{"formula": "FrRbCu2Te2", "sg": "Cm", "xc": "r2SCAN+rVV10", "VB1–VB2 splitting [eV]": 0.68}
{"formula": "Ni6AlB3", "sg": "Cmc21", "xc": "DFT (r2SCAN)", "bare plasma frequency ωpl [eV]": 2.63, "rms Fermi velocity ⟨v_F²⟩^(1/2) [×10⁵ m/s]": 2.53, "figure of merit ρ0λ [×10⁻¹⁶ Ω m²]": 20.0, "lowest plasma frequency ωp [eV]": 2.60, "ħω_p (max) [eV]": 2.65, "best-axis ρλ [×10⁻¹⁶ Ω m²]": 19.2}
{"formula": "K3Y(AsO4)2", "sg": "P-3m1", "xc": "DFT (r2SCAN)", "formation energy from the elements [eV per atom]": -2.22}
{"formula": "Mg4IrAu3", "sg": "P4/mmm", "xc": "DFT (r2SCAN)", "DOS at EF [per eV per atom]": 0.25}
{"formula": "K2Na3GaBr6", "sg": "C2/m", "xc": "r2SCAN+rVV10", "calculated bandgap energy [eV]": 3.72}
{"formula": "NiFe2I6Br2", "sg": "P-3", "xc": "r2SCAN+U+rVV10", "size of the Br NMR quadrupolar coupling CQ [MHz]": 158, "highest NQR transition frequency for Br [MHz]": 78.9}
{"formula": "Rh2SbO6", "sg": "P4_2/mnm", "case": "Mössbauer signal from 121Sb nuclei", "xc": "DFT (r2SCAN)", "δ(Sb) relative to InSb [mm/s]": 7.00, "Mössbauer quadrupole coupling of antimony [mm/s]": -3.29, "principal component of the electric field gradient at the antimony site [×10²¹ V/m²]": 7.51, "EFG asymmetry (Sb)": 0.24}
{"formula": "Ti6RuRh5", "sg": "Immm", "xc": "DFT (r2SCAN)", "DOS at EF [per eV per atom]": 0.84}
{"formula": "crednerite CuMnO2", "xc": "r2SCAN+U", "stiffness coefficient c44 [GPa]": 29.7, "stiffness coefficient c55 [GPa]": 19.1, "stiffness coefficient c66 [GPa]": 44.7, "stiffness coefficient c15 [GPa]": 1.0, "stiffness coefficient c25 [GPa]": 0.1, "stiffness coefficient c35 [GPa]": 3.3}
{"formula": "Ni2ZnP", "sg": "Pnma", "xc": "DFT (r2SCAN)", "compression modulus [GPa]": 163}
{"formula": "1T-TiS2", "sg": "P-3m1", "xc": "r2SCAN+rVV10", "energy above the convex hull [meV/atom]": 0.0, "cohesive energy [eV per atom]": 5.20, "D_calc [g/cc]": 3.22, "measured": "cohesive energy 4.94 eV per atom (heats of formation), density 3.242 g/cm³ (CdI2 type, single crystal, measured density)"}
{"formula": "Sc3RhGa3Sn2", "sg": "P-62m", "xc": "DFT (r2SCAN)", "nearest-neighbour Rh–Ga distance [Å]": 2.61, "nearest-neighbour Sc–Rh distance [Å]": 2.71, "nearest-neighbour Ga–Sn distance [Å]": 2.77}
{"formula": "C24H24MnN6O10", "sg": "P-1", "xc": "r2SCAN+rVV10", "formation energy from the elements [eV per atom]": -0.28}
{"formula": "BaAg6Al4", "sg": "P-6m2", "xc": "DFT (r2SCAN)", "DOS at EF [per eV per atom]": 0.42}
{"formula": "Sc6SeS3", "sg": "P2_1/m", "xc": "DFT (r2SCAN)", "stiffness coefficient c44 [GPa]": 52.1, "stiffness coefficient c55 [GPa]": 28.0, "stiffness coefficient c66 [GPa]": 57.9, "stiffness coefficient c15 [GPa]": 5.1, "stiffness coefficient c25 [GPa]": 5.4, "stiffness coefficient c35 [GPa]": 8.3}
{"formula": "SrNiIrO6", "sg": "P312", "xc": "r2SCAN+U", "shear modulus G [GPa]": 48.2, "E [GPa]": 126, "negative ratio of transverse to axial strain": 0.31, "D_calc [g/cc]": 6.13, "inverse volume compressibility [GPa]": 106, "Ranganathan–Ostoja-Starzewski anisotropy index": 0.81}
{"formula": "WPt3", "sg": "Pmmn", "xc": "DFT (r2SCAN)", "bare plasma frequency ωpl [eV]": 3.86, "rms Fermi velocity ⟨v_F²⟩^(1/2) [×10⁵ m/s]": 3.81, "figure of merit ρ0λ [×10⁻¹⁶ Ω m²]": 14.0, "lowest plasma frequency ωp [eV]": 2.12, "ħω_p (max) [eV]": 5.46, "best-axis ρλ [×10⁻¹⁶ Ω m²]": 6.98}
{"formula": "K2TiSnO4", "sg": "Pmmn", "xc": "DFT (r2SCAN)", "K 3p electron count per atom (filled states)": 6.0, "VBM-referenced center of mass of the occupied K 3p partial DOS [eV]": -12.94, "Ti 3d electron count per atom (filled states)": 2.1, "VBM-referenced center of mass of the occupied Ti 3d partial DOS [eV]": -3.27, "Sn 5s electron count per atom (filled states)": 1.4, "VBM-referenced center of mass of the occupied Sn 5s partial DOS [eV]": -4.24}
{"formula": "C26H32N2O13", "sg": "C2", "xc": "r2SCAN+rVV10", "me* along b [m0]": 0.96, "effective mass of electrons along the crystallographic a axis [m0]": 7.4}
{"formula": "Fr2NaMo3F12", "sg": "R-3m", "xc": "r2SCAN+U", "Mo 4d electron count per atom (filled states)": 3.8, "VBM-referenced center of mass of the occupied Mo 4d partial DOS [eV]": -2.88, "F 2p electron count per atom (filled states)": 5.7, "VBM-referenced center of mass of the occupied F 2p partial DOS [eV]": -4.59}
{"formula": "Ru3Pt2", "sg": "C2/m", "xc": "DFT (r2SCAN)", "volume per atom [A^3/atom]": 14.2}
{"formula": "Ag7NbS6", "sg": "Pc", "xc": "DFT (r2SCAN)", "shear modulus G [GPa]": 10.6, "E [GPa]": 28.4, "negative ratio of transverse to axial strain": 0.33, "D_calc [g/cc]": 5.80, "inverse volume compressibility [GPa]": 28.1, "Ranganathan–Ostoja-Starzewski anisotropy index": 0.53}
{"formula": "GaCr2VO6", "sg": "R3", "xc": "r2SCAN+U", "electron effective mass [m0]": 19.00}
{"formula": "Tl3Dy2AcTe6", "sg": "C2/m", "xc": "hybrid DFT (HSE06)", "remark": "4f levels left out", "calculated bandgap energy [eV]": 1.20}